Simulation summary

HSE06 predicts that Ga3Os (No. 136) has a theoretical smallest direct gap of 1.48 eV and a theoretical band gap in the presence of spin-orbit coupling of 1.14 eV. HSE06 predicts that Pd3Nb2Se8 (No. 55) has a theoretical smallest direct gap of 0.99 eV.